- two-atom system of uncharged Sn and La in free space, pair energy minus the sum of the isolated-atom energies, lowest state found: scalar-relativistic ωB97M-V (remark: not checked against measurements) interaction energy (2.4 Å apart) -0.996 eV, interaction energy (2.6 Å apart) -1.672 eV
- two-atom system of uncharged S and Ar in free space, pair energy minus the sum of the isolated-atom energies, lowest state found: scalar-relativistic LDA (remark: not checked against measurements) interaction energy (1.6 Å apart) 4.361 eV, interaction energy (1.8 Å apart) 1.583 eV, interaction energy (2 Å apart) 0.672 eV, interaction energy (2.2 Å apart) 0.513 eV, interaction energy (2.4 Å apart) 0.319 eV, interaction energy (2.6 Å apart) 0.051 eV
- two-atom system of uncharged Be and Pd in free space, pair energy minus the sum of the isolated-atom energies, lowest state found: scalar-relativistic ωB97M-V (remark: not checked against measurements) interaction energy (0.4 Å apart) 742.0 eV, interaction energy (0.45 Å apart) 534.6 eV, interaction energy (0.5 Å apart) 395.3 eV, interaction energy (0.6 Å apart) 229.2 eV, interaction energy (0.7 Å apart) 137.8 eV, interaction energy (0.8 Å apart) 83.23 eV
- an isolated pair of neutral Cs and Bi atoms, lowest electronic state found, relative to the separate atoms: scalar-relativistic PBE0 (remark: not checked against measurements) interaction energy (0.4 Å apart) 9530.1 eV, interaction energy (0.45 Å apart) 6721.9 eV, interaction energy (0.5 Å apart) 4900.3 eV, interaction energy (0.6 Å apart) 2736.1 eV, interaction energy (0.7 Å apart) 1604.2 eV, interaction energy (0.8 Å apart) 993.0 eV
- two-atom system of uncharged Na and Ag in free space, pair energy minus the sum of the isolated-atom energies, lowest state found: scalar-relativistic MP2 (remark: not checked against measurements) interaction energy (0.5 Å apart) 1012.2 eV, interaction energy (0.6 Å apart) 571.9 eV, interaction energy (0.7 Å apart) 342.6 eV, interaction energy (0.8 Å apart) 214.7 eV, interaction energy (0.9 Å apart) 138.6 eV, interaction energy (1 Å apart) 90.55 eV
- two-atom system of uncharged He and Rb in free space, pair energy minus the sum of the isolated-atom energies, lowest state found: scalar-relativistic PBE0 (remark: not checked against measurements) interaction energy (2.2 Å apart) 0.461 eV, interaction energy (2.4 Å apart) 0.268 eV, interaction energy (2.6 Å apart) 0.172 eV, interaction energy (2.8 Å apart) 0.120 eV, interaction energy (3 Å apart) 0.088 eV, interaction energy (3.25 Å apart) 0.062 eV
- two-atom system of uncharged Rh and Ag in free space, pair energy minus the sum of the isolated-atom energies, lowest state found: scalar-relativistic LDA (remark: not checked against measurements) interaction energy (2.4 Å apart) -2.514 eV
- two-atom system of uncharged C and Cd in free space, pair energy minus the sum of the isolated-atom energies, lowest state found: scalar-relativistic ωB97M-V (remark: not checked against measurements) interaction energy (1.6 Å apart) 2.319 eV, interaction energy (1.8 Å apart) 0.144 eV, interaction energy (2 Å apart) -0.648 eV
- an isolated pair of neutral S and Cs atoms, lowest electronic state found, relative to the separate atoms: scalar-relativistic MP2 (remark: not checked against measurements) interaction energy (0.4 Å apart) 2880.0 eV, interaction energy (0.45 Å apart) 2097.2 eV, interaction energy (0.5 Å apart) 1576.9 eV, interaction energy (0.6 Å apart) 935.9 eV, interaction energy (0.7 Å apart) 567.3 eV, interaction energy (0.8 Å apart) 364.6 eV
- an isolated pair of neutral Na and Sb atoms, lowest electronic state found, relative to the separate atoms: scalar-relativistic r2SCAN (remark: not checked against measurements) interaction energy (1.1 Å apart) 62.89 eV, interaction energy (1.2 Å apart) 41.33 eV, interaction energy (1.3 Å apart) 27.92 eV, interaction energy (1.4 Å apart) 19.37 eV, interaction energy (1.5 Å apart) 13.75 eV, interaction energy (1.6 Å apart) 9.917 eV
- two-atom system of uncharged Ba and Hf in free space, pair energy minus the sum of the isolated-atom energies, lowest state found: scalar-relativistic Hartree-Fock (remark: not checked against measurements; lacks spin-orbit coupling, which matters here) interaction energy (1.1 Å apart) 211.6 eV, interaction energy (1.2 Å apart) 143.0 eV, interaction energy (1.3 Å apart) 97.79 eV, interaction energy (1.4 Å apart) 67.33 eV, interaction energy (1.5 Å apart) 46.63 eV, interaction energy (1.6 Å apart) 32.59 eV
- two-atom system of uncharged Lu and Pt in free space, pair energy minus the sum of the isolated-atom energies, lowest state found: scalar-relativistic LDA (remark: not checked against measurements; lacks spin-orbit coupling, which matters here) interaction energy (1.1 Å apart) 163.6 eV, interaction energy (1.2 Å apart) 98.57 eV, interaction energy (1.3 Å apart) 58.65 eV, interaction energy (1.4 Å apart) 33.70 eV, interaction energy (1.5 Å apart) 18.03 eV, interaction energy (1.6 Å apart) 8.155 eV
- two-atom system of uncharged P and Lu in free space, pair energy minus the sum of the isolated-atom energies, lowest state found: scalar-relativistic Hartree-Fock (remark: not checked against measurements) interaction energy (0.6 Å apart) 819.9 eV, interaction energy (0.7 Å apart) 482.6 eV, interaction energy (0.8 Å apart) 301.6 eV, interaction energy (0.9 Å apart) 193.5 eV, interaction energy (1 Å apart) 124.4 eV, interaction energy (1.1 Å apart) 80.25 eV
- two-atom system of uncharged Mn and In in free space, pair energy minus the sum of the isolated-atom energies, lowest state found: scalar-relativistic ωB97M-V (remark: not checked against measurements) interaction energy (2.2 Å apart) 1.016 eV, interaction energy (2.4 Å apart) 0.157 eV, interaction energy (2.6 Å apart) -0.213 eV
- two-atom system of uncharged Ti and Cu in free space, pair energy minus the sum of the isolated-atom energies, lowest state found: scalar-relativistic ωB97M-V (remark: not checked against measurements) interaction energy (0.2 Å apart) 11652.7 eV, interaction energy (0.25 Å apart) 7078.8 eV, interaction energy (0.3 Å apart) 4550.8 eV, interaction energy (0.35 Å apart) 3089.1 eV, interaction energy (0.4 Å apart) 2196.1 eV, interaction energy (0.45 Å apart) 1586.4 eV
- an isolated pair of neutral Co and Br atoms, lowest electronic state found, relative to the separate atoms: scalar-relativistic Hartree-Fock (remark: not checked against measurements) interaction energy (1.2 Å apart) 44.85 eV, interaction energy (1.3 Å apart) 29.11 eV, interaction energy (1.4 Å apart) 18.85 eV, interaction energy (1.5 Å apart) 12.05 eV, interaction energy (1.6 Å apart) 7.313 eV, interaction energy (1.8 Å apart) 1.504 eV